Relaxed structures from a DFT study of these cases:
- a Ga dangling bond (backed by three N) with added O near the interface of Al2SiO5 on GaN(0001)
- a Ga dangling bond (backed by three N) near the interface of Al2SiO5 on GaN(0001)

They can include metastable forms and reference structures, such as a clean host or a free molecule. Learned potentials proposed many of the starting structures, and made any amorphous part.

A periodic cell (Al30Ga75H3N75O77Si15, charge -1), relaxed in r2SCAN:
275
Lattice="11.4785 0 0 -0.4415 11.47 0 0.5053 -0.5656 23.5528" pbc="T T T"
N 3.581 0.928 0.028
N 0.993 10.139 0.042
N 0.454 1.671 0.052
N 2.684 3.968 0.077
N 8.063 5.561 0.076
N 10.274 7.853 0.054
N 7.234 8.611 0.052
N 9.378 10.877 0.075
Ga 8.454 0.732 0.494
Ga 5.381 1.497 0.49
Ga 7.559 3.74 0.547
Ga 3.633 7.546 0.52
Ga 10.676 3.014 0.636
Ga 4.496 4.522 0.577
Ga 1.403 5.301 0.613
Ga 9.87 6.009 0.599
Ga 6.683 6.831 0.624
Ga 0.579 8.334 0.649
Ga 5.843 9.842 0.557
Ga 2.818 10.556 0.588
Ga 2.233 2.196 0.681
Ga 8.935 9.087 0.724
Ga -0.333 11.386 0.713
N 8.468 0.691 2.479
N 5.394 1.446 2.475
N 7.592 3.745 2.515
N 3.614 7.567 2.527
N 5.844 9.884 2.527
N 2.288 2.194 2.608
N 10.685 2.984 2.587
N 4.504 4.503 2.55
N 1.422 5.299 2.571
N 9.821 6.043 2.562
N 6.717 6.814 2.581
N 0.558 8.335 2.584
N 8.945 9.104 2.639
N 2.756 10.619 2.553
N -0.348 11.381 2.632
Ga 6.712 0.189 3.173
Ga 3.64 0.926 3.195
Ga 0.524 1.704 3.249
Ga 8.907 2.472 3.173
Ga 5.827 3.231 3.16
Ga 2.743 4.001 3.191
Ga 11.139 4.772 3.211
Ga 8.041 5.531 3.182
Ga 4.941 6.293 3.174
Ga 1.882 7.064 3.228
Ga 10.271 7.818 3.232
Ga 7.153 8.597 3.206
Ga 4.078 9.343 3.181
Ga 1.002 10.117 3.236
Ga 9.349 10.901 3.228
N 6.72 0.181 5.137
N 8.923 2.465 5.129
N 5.831 3.229 5.119
N 8.045 5.529 5.141
N 4.948 6.294 5.135
N 4.074 9.353 5.148
N 3.629 0.93 5.155
N 0.538 1.695 5.195
N 2.74 3.99 5.151
N 11.144 4.762 5.156
N 1.868 7.064 5.175
N 10.267 7.831 5.178
N 7.159 8.597 5.157
N 0.988 10.121 5.184
N 9.366 10.892 5.173
Ga 11.574 -0.091 5.84
Ga 8.485 0.691 5.801
Ga 5.39 1.454 5.782
Ga 2.311 2.21 5.817
Ga 10.688 2.98 5.789
Ga 7.595 3.739 5.766
Ga 4.509 4.51 5.772
Ga 1.432 5.275 5.801
Ga 9.818 6.038 5.781
Ga 6.71 6.809 5.781
Ga 3.64 7.568 5.804
Ga 0.555 8.342 5.834
Ga 8.924 9.101 5.806
Ga 5.834 9.862 5.804
Ga 2.753 10.618 5.828
N 8.501 0.688 7.748
N 5.378 1.457 7.728
N 10.701 2.978 7.735
N 7.598 3.734 7.715
N 4.505 4.509 7.721
N 1.439 5.277 7.746
N 9.833 6.036 7.718
N 6.711 6.813 7.734
N 3.641 7.562 7.747
N 11.569 -0.1 7.803
N 2.307 2.203 7.785
N 0.565 8.355 7.782
N 8.933 9.096 7.756
N 5.838 9.858 7.761
N 2.743 10.609 7.793
Ga 6.717 0.194 8.348
Ga 8.053 5.534 8.314
Ga 3.636 0.915 8.424
Ga 0.522 1.694 8.406
Ga 8.939 2.48 8.374
Ga 5.821 3.245 8.368
Ga 2.756 4.006 8.402
Ga 11.155 4.761 8.369
Ga 4.947 6.279 8.401
Ga 1.883 7.062 8.414
Ga 10.272 7.823 8.38
Ga 7.179 8.586 8.421
Ga 4.073 9.324 8.437
Ga 0.984 10.126 8.499
Ga 9.352 10.864 8.451
N 8.071 5.545 10.232
N 6.711 0.223 10.263
N 8.953 2.504 10.327
N 5.812 3.255 10.311
N 11.175 4.756 10.313
N 4.945 6.254 10.346
N 1.884 7.066 10.344
N 10.296 7.804 10.3
N 3.63 0.898 10.395
N 0.502 1.689 10.363
N 2.749 4.004 10.368
N 7.196 8.58 10.389
N 4.079 9.295 10.382
N 9.309 10.862 10.423
N 0.964 10.151 10.512
Ga 8.438 0.726 10.944
Ga 5.399 1.453 10.94
Ga 2.283 2.204 10.897
Ga 7.597 3.797 10.859
Ga 9.827 6.041 10.867
Ga 6.72 6.775 10.903
Ga 5.853 9.883 10.923
Ga 10.703 3.01 10.991
Ga 1.441 5.303 10.977
Ga 0.537 8.31 11.026
Ga 11.482 -0.069 11.081
Ga 4.509 4.507 11.064
Ga 3.645 7.517 11.107
Ga 8.981 9.024 11.14
Ga 2.803 10.565 11.133
O 5.885 10.39 12.621
O 7.534 3.84 12.702
O 9.78 5.626 12.684
O 6.814 6.391 12.672
O 8.315 1.135 12.79
O 5.429 1.791 12.796
O 2.217 2.091 12.754
O 0.959 8.104 12.812
O 9.619 8.724 12.789
O 11.064 0.407 12.906
O 11.108 3.166 12.89
O 4.183 4.129 12.924
O 1.225 5.431 12.877
O 3.636 7.019 12.863
O 3.181 10.316 12.911
Al 7.076 2.273 13.401
Al 0.599 1.785 13.54
Al 11.15 4.849 13.487
Al 8.185 5.431 13.523
Al 3.846 2.188 13.612
Al 9.449 0.222 13.838
Al 2.257 6.604 13.81
O 8.065 10.178 13.96
Si 6.409 10.091 14.088
Al 6.354 7.044 14.288
Si 0.626 8.678 14.28
Si 2.767 10.735 14.396
Si 4.332 4.701 14.464
Al 8.996 8.583 14.512
O 1.19 10.184 14.472
O 3.398 0.833 14.616
O 8.113 7.005 14.595
O 5.9 8.65 14.59
O 8.787 4.451 14.868
O 5.6 5.562 14.851
O 10.73 8.223 15.02
O 6.399 -0.254 15.126
O 7.076 2.417 15.07
O 4.114 3.185 15.139
O 3.001 5.439 15.104
O 1.522 7.576 15.138
O 0.797 1.726 15.212
O 11.206 5.306 15.234
O 9.703 0.847 15.393
O 3.48 10.248 15.854
Si 9.792 4.805 16.009
O 8.663 9.264 16.173
Al 11.492 6.958 16.319
Al 5.594 -0.368 16.628
Al 1.076 0.845 16.609
Si 6.668 2.451 16.571
Al 3.625 2.427 16.786
O 5.306 1.534 16.863
O 10.131 3.438 16.878
Al 2.743 5.08 16.95
O 9.665 6.161 16.917
O 0.737 10.595 16.945
Al 9.498 1.372 16.968
O 1.785 3.505 17
O 6.616 3.902 17.223
O 2.706 0.986 17.328
O 1.387 6.186 17.351
Al 2.662 10.639 17.426
O 7.789 1.629 17.511
O 11.235 8.118 17.648
Si 8.183 9.694 17.6
Al 0.236 3.293 17.726
O 4.014 3.933 17.735
O 3.828 6.651 17.717
O 6.657 6.767 17.712
O 6.557 10.141 17.654
O 11.299 1.434 17.885
O 9.41 -0.282 18.088
Al 8.405 6.744 18.144
Si 0.399 9.47 18.089
O 4.245 10.807 18.205
O 2.043 9.115 18.287
Al 2.281 7.328 18.408
Si 5.276 6.913 18.515
Al 5.564 4.11 18.584
O 8.454 8.47 18.639
Al 10.701 0.19 19.223
O 11.319 4.099 19.232
O 8.809 5.329 19.237
Al 5.519 10.066 19.164
O 5.011 8.325 19.291
O 11.241 10.276 19.299
Al 7.526 1.737 19.358
O 9.142 2.558 19.458
O 6.183 2.823 19.629
O 5.36 5.6 19.554
Si 9.731 4.112 19.662
O 7.153 0.062 19.915
O 2.048 6.962 20.04
O 10.65 0.92 20.897
O 5.363 10.053 21.054
O 1.761 -0.355 21.327
O 7.63 1.951 21.338
O 1.399 2.569 21.293
O 10.065 3.84 21.302
O 2.318 4.731 21.295
O 9.38 7.324 21.283
O 8.048 9.85 21.339
O 4.592 2.608 21.41
O 6.357 7.498 21.351
O 2.928 9.05 21.359
Al 9.405 2.156 21.528
Si 6.221 2.931 21.502
Al 0.434 4.237 21.515
O 6.686 4.474 21.492
Al 5.662 5.878 21.488
O 0.255 6.026 21.457
Si 2.421 6.361 21.476
O 4.049 6.694 21.492
Al 4.615 8.456 21.482
O 0.236 8.655 21.453
Si 6.77 10.812 21.456
Al 0.807 0.993 21.743
Al 7.925 8.14 21.711
Al 3.031 3.207 21.783
Si 10.865 7.325 21.845
Si 1.523 9.6 21.817
H 4.033 0.36 22.56
H 8.531 5.003 22.608
H 9.886 10.232 22.608
N 7.18 -0.337 23.242
N 9.451 1.941 23.427
N 6.302 2.697 23.416
N 2.308 6.527 23.357
N 11.681 4.174 23.489
N 5.466 5.72 23.522
N 4.63 8.748 23.477

A periodic cell (Al30Ga75H3N75O77Si15, charge +1), relaxed in r2SCAN:
275
Lattice="11.4785 0 0 -0.4415 11.47 0 0.5053 -0.5656 23.5528" pbc="T T T"
N 3.58 0.921 0.032
N 0.988 10.134 0.044
N 0.459 1.662 0.066
N 2.688 3.964 0.089
N 8.067 5.554 0.086
N 10.274 7.846 0.068
N 7.232 8.601 0.065
N 9.374 10.868 0.087
Ga 8.453 0.724 0.499
Ga 5.379 1.489 0.492
Ga 7.565 3.733 0.548
Ga 3.631 7.532 0.539
Ga 10.678 3.006 0.648
Ga 4.5 4.514 0.581
Ga 1.411 5.298 0.634
Ga 9.869 6.006 0.617
Ga 6.687 6.822 0.636
Ga 5.842 9.833 0.569
Ga 2.809 10.553 0.593
Ga 2.235 2.192 0.688
Ga 0.578 8.33 0.659
Ga 8.933 9.079 0.736
Ga -0.338 11.377 0.722
N 8.461 0.691 2.488
N 5.386 1.447 2.479
N 7.589 3.748 2.521
N 3.605 7.563 2.542
N 5.837 9.882 2.538
N 2.281 2.195 2.615
N 10.68 2.985 2.599
N 4.499 4.502 2.556
N 1.416 5.299 2.59
N 9.816 6.046 2.582
N 6.713 6.813 2.597
N 0.548 8.334 2.599
N 2.744 10.618 2.56
N -0.357 11.379 2.645
N 8.937 9.102 2.656
Ga 6.703 0.191 3.166
Ga 3.633 0.927 3.189
Ga 0.518 1.704 3.246
Ga 8.899 2.474 3.169
Ga 5.822 3.233 3.155
Ga 2.74 4 3.19
Ga 11.131 4.773 3.219
Ga 8.038 5.531 3.189
Ga 4.935 6.291 3.173
Ga 1.872 7.066 3.238
Ga 10.264 7.82 3.244
Ga 7.145 8.597 3.212
Ga 4.067 9.342 3.175
Ga 0.991 10.114 3.241
Ga 9.339 10.901 3.231
N 6.702 0.192 5.135
N 8.909 2.477 5.131
N 5.821 3.241 5.12
N 4.937 6.299 5.138
N 4.055 9.358 5.147
N 3.614 0.936 5.153
N 0.523 1.7 5.198
N 2.73 3.995 5.154
N 11.127 4.772 5.174
N 8.041 5.54 5.16
N 1.85 7.072 5.193
N 10.251 7.841 5.205
N 7.144 8.606 5.177
N 0.968 10.119 5.2
N 9.347 10.897 5.189
Ga 11.56 -0.082 5.828
Ga 8.462 0.707 5.781
Ga 5.372 1.468 5.765
Ga 2.297 2.216 5.803
Ga 10.674 2.985 5.779
Ga 7.582 3.75 5.759
Ga 4.497 4.518 5.764
Ga 1.422 5.276 5.793
Ga 9.809 6.05 5.799
Ga 6.694 6.811 5.772
Ga 3.63 7.573 5.79
Ga 0.537 8.344 5.85
Ga 8.908 9.109 5.808
Ga 5.808 9.879 5.783
Ga 2.737 10.627 5.811
N 8.467 0.719 7.738
N 5.354 1.482 7.717
N 10.683 2.985 7.733
N 7.583 3.759 7.719
N 4.489 4.525 7.722
N 1.428 5.276 7.744
N 6.692 6.82 7.739
N 3.629 7.569 7.739
N 11.543 -0.09 7.806
N 2.287 2.211 7.777
N 9.828 6.069 7.768
N 0.531 8.352 7.833
N 8.897 9.119 7.803
N 5.793 9.888 7.751
N 2.715 10.624 7.782
Ga 6.685 0.224 8.322
Ga 8.039 5.551 8.313
Ga 3.618 0.931 8.398
Ga 0.509 1.706 8.389
Ga 8.92 2.507 8.358
Ga 5.805 3.264 8.353
Ga 2.745 4.007 8.388
Ga 11.153 4.758 8.356
Ga 4.929 6.288 8.399
Ga 1.885 7.049 8.393
Ga 10.229 7.861 8.409
Ga 7.108 8.604 8.361
Ga 4.028 9.334 8.409
Ga 9.318 10.917 8.4
Ga 0.967 10.142 8.479
N 6.673 0.26 10.247
N 8.074 5.573 10.242
N 8.936 2.555 10.323
N 5.802 3.283 10.304
N 11.198 4.704 10.305
N 1.949 7.014 10.323
N 7.023 8.61 10.343
N 3.619 0.917 10.372
N 0.496 1.669 10.355
N 2.747 3.993 10.36
N 4.955 6.258 10.358
N 10.445 7.683 10.45
N 3.988 9.298 10.367
N 9.253 10.985 10.403
N 0.949 10.158 10.502
Ga 8.374 0.833 10.939
Ga 5.37 1.498 10.928
Ga 2.274 2.204 10.885
Ga 7.569 3.824 10.856
Ga 9.842 5.916 10.886
Ga 6.716 6.773 10.912
Ga 5.694 9.953 10.869
Ga 10.707 2.978 10.987
Ga 1.446 5.277 10.969
Ga 0.716 8.305 10.992
Ga 11.478 -0.075 11.059
Ga 4.491 4.513 11.054
Ga 3.666 7.503 11.127
Ga 8.529 9.399 11.083
Ga 2.774 10.616 11.12
O 9.823 8.315 11.682
O 6.025 10.39 12.561
O 2.242 2.067 12.746
O 7.564 3.816 12.704
O 9.81 5.587 12.717
O 6.874 6.387 12.681
O 8.349 1.08 12.818
O 5.458 1.804 12.792
O 1.111 8.149 12.785
O 11.105 0.345 12.896
O 11.121 3.119 12.888
O 4.167 4.146 12.919
O 1.208 5.431 12.866
O 3.628 7.025 12.898
O 3.329 10.449 12.865
Al 7.11 2.248 13.414
Al 0.634 1.746 13.526
Al 11.178 4.788 13.508
Al 8.21 5.386 13.521
Al 3.872 2.234 13.6
O 8.223 9.955 13.703
Al 9.523 0.154 13.833
Al 2.187 6.642 13.789
Si 6.5 10.042 14.021
Si 0.613 8.793 14.191
Al 6.377 7.009 14.284
O 10.541 8.853 14.401
O 1.376 10.186 14.447
Si 2.906 10.789 14.372
Si 4.297 4.748 14.455
O 5.962 8.627 14.53
O 3.478 0.888 14.646
O 8.161 7.012 14.606
O 5.591 5.569 14.85
Al 8.898 8.591 14.787
O 8.75 4.455 14.907
O 6.628 -0.339 15.138
O 7.146 2.384 15.079
O 4.121 3.23 15.134
O 2.969 5.49 15.106
O 1.186 7.51 15.094
O 0.784 1.691 15.196
O 11.21 5.216 15.269
O 9.693 0.7 15.42
O 3.626 10.269 15.811
Si 9.782 4.726 16.041
O 8.574 9.355 16.259
Al 0.117 6.736 16.442
Al 1.131 0.859 16.608
Si 6.728 2.427 16.579
Al 5.254 11.057 16.617
Al 3.724 2.363 16.74
O 5.374 1.481 16.809
O 10.117 3.337 16.861
O 0.82 10.602 16.873
Al 9.527 1.318 16.978
O 1.748 3.506 16.987
Al 2.776 5.013 16.978
O 9.726 6.091 16.961
O 6.63 3.876 17.224
O 2.761 0.98 17.306
O 11.169 8.184 17.325
O 1.471 6.17 17.434
Al 2.712 10.626 17.374
O 7.824 1.597 17.528
Al 11.708 3.238 17.741
O 4.028 3.858 17.735
O 3.904 6.588 17.69
O 6.722 6.765 17.714
Si 8.181 9.706 17.739
O 6.565 10.119 17.728
O 11.334 1.38 17.89
Si 0.426 9.427 17.942
O 9.415 -0.298 18.176
Al 8.443 6.707 18.209
O 2.057 9.04 18.161
O 4.263 10.789 18.184
Al 2.434 7.313 18.45
Si 5.335 6.885 18.512
Al 5.577 4.07 18.596
O 8.519 8.437 18.685
O 11.305 4.106 19.19
Al 5.481 10.05 19.203
O 11.274 10.177 19.191
Al 10.769 0.125 19.25
O 8.812 5.301 19.274
O 4.996 8.296 19.255
Al 7.546 1.711 19.388
O 9.158 2.54 19.483
O 5.396 5.575 19.546
O 6.198 2.792 19.633
Si 9.747 4.088 19.687
O 7.127 0.048 19.942
O 2.065 6.964 20.053
O 10.677 0.882 20.9
O 5.356 10.017 21.071
O 1.742 -0.373 21.304
O 1.404 2.565 21.313
O 10.106 3.815 21.314
O 2.322 4.724 21.309
O 9.381 7.297 21.296
O 8.044 9.83 21.34
O 7.646 1.94 21.352
O 4.601 2.605 21.414
O 6.355 7.487 21.352
O 2.926 9.041 21.367
Al 9.425 2.131 21.533
Si 6.233 2.917 21.516
O 6.693 4.46 21.498
Al 5.669 5.864 21.505
O 0.277 6.024 21.474
Si 2.418 6.352 21.496
O 4.052 6.676 21.5
Al 4.607 8.436 21.536
O 0.225 8.648 21.456
Si 6.764 10.789 21.473
Al 0.452 4.232 21.573
Al 7.926 8.122 21.726
Al 0.822 0.986 21.761
Al 3.042 3.201 21.793
Si 1.515 9.589 21.818
Si 10.866 7.315 21.86
H 4.033 0.354 22.564
H 8.536 5.003 22.619
H 9.885 10.22 22.62
N 7.177 -0.352 23.252
N 9.46 1.93 23.434
N 6.307 2.687 23.423
N 2.311 6.522 23.374
N 11.686 4.172 23.521
N 5.47 5.713 23.535
N 4.626 8.737 23.501

A periodic cell (Al30Ga75H3N75O77Si15, charge -1), relaxed in r2SCAN:
275
Lattice="11.4785 0 0 -0.4415 11.47 0 0.5053 -0.5656 23.5528" pbc="T T T"
N 3.583 0.927 0.025
N 7.233 8.611 0.038
N 0.992 10.137 0.038
N 0.463 1.669 0.058
N 2.691 3.969 0.078
N 8.068 5.558 0.073
N 10.277 7.85 0.056
N 9.377 10.877 0.07
Ga 8.453 0.729 0.497
Ga 5.379 1.499 0.496
Ga 7.563 3.739 0.549
Ga 3.632 7.541 0.531
Ga 10.681 3.011 0.642
Ga 4.501 4.522 0.583
Ga 1.41 5.299 0.622
Ga 9.872 6.006 0.605
Ga 6.688 6.831 0.621
Ga 5.841 9.836 0.558
Ga 2.817 10.556 0.589
Ga 2.24 2.198 0.685
Ga 0.582 8.332 0.652
Ga 8.932 9.085 0.718
Ga -0.334 11.383 0.715
N 8.468 0.69 2.476
N 5.394 1.447 2.474
N 7.593 3.744 2.512
N 3.616 7.564 2.529
N 5.845 9.881 2.522
N 2.76 10.618 2.55
N 2.292 2.195 2.607
N 10.689 2.982 2.584
N 4.506 4.503 2.553
N 1.426 5.295 2.573
N 9.824 6.038 2.563
N 6.719 6.813 2.576
N 0.561 8.332 2.582
N 8.946 9.101 2.632
N -0.345 11.379 2.629
Ga 6.711 0.186 3.169
Ga 3.641 0.926 3.198
Ga 0.528 1.703 3.247
Ga 8.91 2.472 3.17
Ga 5.829 3.23 3.164
Ga 2.747 3.999 3.2
Ga 11.143 4.767 3.214
Ga 8.041 5.529 3.182
Ga 4.944 6.292 3.18
Ga 1.885 7.061 3.231
Ga 10.274 7.816 3.229
Ga 7.154 8.595 3.205
Ga 4.081 9.34 3.184
Ga 1.006 10.114 3.233
Ga 9.351 10.899 3.223
N 6.716 0.177 5.128
N 8.927 2.469 5.12
N 5.831 3.228 5.119
N 8.042 5.527 5.137
N 4.95 6.293 5.139
N 4.081 9.348 5.147
N 3.629 0.931 5.153
N 0.542 1.695 5.184
N 2.742 3.988 5.156
N 11.149 4.754 5.155
N 1.873 7.06 5.172
N 10.27 7.825 5.17
N 7.161 8.595 5.152
N 0.996 10.117 5.174
N 9.368 10.892 5.163
Ga 11.585 -0.09 5.826
Ga 8.48 0.695 5.782
Ga 5.389 1.452 5.783
Ga 2.308 2.208 5.826
Ga 10.693 2.971 5.795
Ga 7.596 3.736 5.764
Ga 4.51 4.509 5.777
Ga 1.434 5.275 5.809
Ga 9.819 6.028 5.77
Ga 6.712 6.81 5.784
Ga 3.639 7.567 5.811
Ga 0.561 8.339 5.828
Ga 8.928 9.099 5.795
Ga 5.84 9.861 5.807
Ga 2.761 10.616 5.826
N 8.487 0.701 7.717
N 5.379 1.456 7.727
N 10.705 2.96 7.74
N 7.594 3.729 7.711
N 4.503 4.511 7.724
N 9.83 6.014 7.701
N 6.713 6.818 7.741
N 8.944 9.098 7.741
N 11.586 -0.103 7.77
N 2.3 2.199 7.79
N 1.438 5.281 7.751
N 3.637 7.562 7.753
N 0.568 8.351 7.767
N 5.852 9.855 7.766
N 2.763 10.607 7.781
Ga 8.05 5.526 8.303
Ga 10.28 7.802 8.341
Ga 6.72 0.196 8.351
Ga 3.635 0.916 8.422
Ga 0.52 1.667 8.447
Ga 8.938 2.476 8.373
Ga 5.817 3.243 8.364
Ga 2.748 4.003 8.406
Ga 11.159 4.744 8.364
Ga 4.943 6.283 8.404
Ga 1.875 7.071 8.444
Ga 7.199 8.591 8.421
Ga 4.084 9.322 8.439
Ga 9.362 10.896 8.389
Ga 0.998 10.124 8.488
N 8.055 5.525 10.223
N 6.705 0.227 10.273
N 8.944 2.505 10.331
N 5.803 3.258 10.309
N 11.174 4.725 10.31
N 10.277 7.736 10.25
N 9.288 10.932 10.312
N 3.635 0.91 10.393
N 0.491 1.627 10.397
N 2.736 4.002 10.368
N 4.948 6.262 10.351
N 1.859 7.087 10.37
N 7.248 8.587 10.418
N 4.119 9.288 10.386
N 1.03 10.151 10.448
Ga 7.585 3.782 10.848
Ga 9.819 5.993 10.821
Ga 8.443 0.73 10.933
Ga 5.393 1.46 10.938
Ga 2.256 2.188 10.893
Ga 6.73 6.775 10.888
Ga 5.88 9.886 10.93
Ga 10.717 2.967 10.989
Ga 4.493 4.51 11.046
Ga 1.431 5.316 10.973
Ga 9.093 9.105 10.979
Ga 3.63 7.518 11.117
Ga 0.449 8.397 11.103
Ga 2.82 10.564 11.089
Ga 11.45 -0.262 11.226
O 10.48 9.471 12.217
O 5.986 10.352 12.646
O 7.574 3.799 12.698
O 9.778 5.72 12.685
O 6.831 6.365 12.662
O 8.323 1.031 12.825
O 5.447 1.787 12.805
O 2.215 2.142 12.76
O 1.123 8.053 12.832
O 11.056 0.534 12.947
O 11.087 3.233 12.894
O 4.18 4.133 12.914
O 1.228 5.446 12.883
O 3.687 7.016 12.891
O 3.234 10.349 12.877
Al 7.109 2.227 13.401
Al 0.599 1.874 13.541
Al 11.142 4.904 13.481
Al 8.187 5.4 13.496
Al 3.849 2.221 13.591
Al 9.521 0.147 13.848
Al 2.221 6.696 13.77
O 8.22 9.951 13.905
Si 6.502 10.023 14.096
Si 0.565 8.743 14.189
Al 6.314 7.004 14.251
Si 2.782 10.762 14.348
Si 4.285 4.731 14.445
O 1.202 10.219 14.408
O 3.399 0.858 14.595
O 8.088 6.997 14.601
O 5.942 8.616 14.625
O 10.608 8.326 14.799
O 8.794 4.462 14.854
O 5.58 5.546 14.853
Al 8.874 8.533 14.884
O 7.123 2.389 15.072
O 4.082 3.214 15.13
O 2.973 5.491 15.099
O 1.397 7.622 15.146
O 6.583 -0.335 15.185
O 0.756 1.794 15.223
O 11.182 5.354 15.251
O 9.698 0.68 15.457
O 3.513 10.27 15.805
Si 9.766 4.82 16.022
Al 0.097 6.923 16.308
O 8.615 9.284 16.385
Al 5.616 -0.381 16.614
Al 1.059 0.85 16.572
Si 6.678 2.438 16.563
O 5.309 1.515 16.814
Al 3.62 2.43 16.758
O 10.12 3.437 16.856
Al 2.755 5.083 16.944
O 9.606 6.164 16.936
O 0.745 10.598 16.881
Al 9.485 1.327 16.989
O 1.782 3.528 16.993
O 6.616 3.889 17.213
O 2.692 0.992 17.29
O 1.412 6.206 17.373
Al 2.652 10.646 17.367
O 7.781 1.611 17.52
O 11.173 8.158 17.508
Al 11.705 3.285 17.694
O 4.018 3.921 17.728
O 3.852 6.642 17.705
O 6.67 6.79 17.745
Si 8.142 9.706 17.817
O 6.531 10.127 17.761
O 11.285 1.415 17.872
Si 0.392 9.463 18.011
O 9.366 -0.277 18.228
Al 8.402 6.73 18.217
O 2.028 9.096 18.217
O 4.215 10.806 18.177
Al 2.336 7.334 18.42
Si 5.28 6.913 18.534
Al 5.565 4.102 18.58
O 8.437 8.445 18.797
O 11.319 4.095 19.195
Al 5.435 10.076 19.206
O 11.257 10.259 19.24
Al 10.736 0.193 19.251
O 8.809 5.309 19.273
O 4.956 8.319 19.305
Al 7.532 1.736 19.375
O 9.157 2.542 19.451
O 6.193 2.828 19.628
O 5.357 5.591 19.555
Si 9.748 4.092 19.662
O 7.087 0.088 19.955
O 2.054 6.965 20.04
O 10.673 0.916 20.913
O 5.337 10.042 21.076
O 1.753 -0.362 21.313
O 7.651 1.976 21.341
O 1.413 2.567 21.298
O 10.096 3.824 21.297
O 2.321 4.729 21.295
O 9.382 7.311 21.292
O 6.351 7.495 21.341
O 8.028 9.857 21.332
O 4.601 2.609 21.407
O 0.225 8.656 21.447
O 2.919 9.043 21.355
Al 9.421 2.151 21.541
Si 6.231 2.937 21.508
Al 0.45 4.234 21.539
O 6.689 4.479 21.495
Al 5.659 5.875 21.5
O 0.271 6.028 21.461
Si 2.412 6.359 21.481
O 4.043 6.684 21.496
Al 4.603 8.441 21.499
Si 6.746 10.811 21.471
Al 7.923 8.141 21.692
Al 0.825 0.995 21.757
Al 3.043 3.209 21.785
Si 1.516 9.596 21.815
Si 10.867 7.321 21.851
H 4.038 0.361 22.558
H 8.537 5.003 22.605
H 9.887 10.234 22.604
N 7.174 -0.336 23.247
N 9.458 1.938 23.432
N 6.305 2.697 23.416
N 2.308 6.525 23.361
N 11.688 4.172 23.496
N 5.468 5.72 23.523
N 4.626 8.741 23.48
